Computed values

Q: What does PBEsol give for a BaCuSn(110) slab [C2/m] (film 8.3 angstroms in thickness)?
A: The E_vac − EF is 2.59 eV.

Q: What does PBEsol give for a slab model of the (101) surface of Bi2LaPd (~8 Å thick, indexed on the ordered crystal's axes, outermost Bi replaced by As)?
A: The E_vac − EF is 4.10 eV.

Q: What does PBEsol give for the (0001) surface of Pd3Zn2Al2 [R-3m] (20.4 Å film)?
A: The E_vac − EF is 4.39 eV.

Task: estimate the r2SCAN result for the (010) surface of W2Si3Ge [Amm2] (9.1 Å film).
Answer: E_vac − EF 4.36 eV

Q: What does LDA give for a Ge2Sr(11-20) slab [R-3m] (film 6.2 angstroms in thickness)?
A: The E_vac − EF is 3.37 eV.

Task: estimate the r2SCAN+SOC result for the (101) surface of Ta5Mo2 [I4/mmm] (9.6 Å film).
Answer: E_vac − EF 3.86 eV

Q: What does r2SCAN+rVV10 give for the (110) surface of TiNi2Sn [Fm-3m] (6.4 Å film)?
A: The E_vac − EF is 4.50 eV.

Task: estimate the r2SCAN+SOC result for a Pt5Zn4Zr(110) slab [P4/mmm] (film 8.2 angstroms in thickness).
Answer: E_vac − EF 4.47 eV

Q: What does r2SCAN give for the (101) surface of Nb2Cu [I4/mcm] (3.8 Å film)?
A: The E_vac − EF is 4.15 eV.

Task: estimate the r2SCAN result for a Ru6Ti5W(001) slab [Immm] (film 12.9 angstroms in thickness).
Answer: E_vac − EF 4.57 eV

Q: What does r2SCAN give for a CaCuMg(110) slab [P21/c] (film 8.3 angstroms in thickness)?
A: The E_vac − EF is 2.92 eV.

Q: What does HISS give for an As2HfNi(100) slab [P4/nmm] (film 5.7 angstroms in thickness)?
A: The E_vac − EF is 4.70 eV.

Task: estimate the r2SCAN+rVV10 result for a CrV4W3(110) slab [P4/mmm] (film 6.4 angstroms in thickness).
Answer: E_vac − EF 4.97 eV

Q: What does HSE06 give for a (110) film of ScPtGaAl (about 12 Å thick (on the ordered crystal's own axes), with Lu for the outermost Sc)?
A: The E_vac − EF is 3.12 eV.

Task: estimate the HSE06 result for a MgRu5Y6(001) slab [Immm] (film 21.6 angstroms in thickness).
Answer: E_vac − EF 3.39 eV

Q: What does HISS give for a GeHfPt(10-10) slab [P-62m] (film 17.4 angstroms in thickness)?
A: The E_vac − EF is 3.48 eV.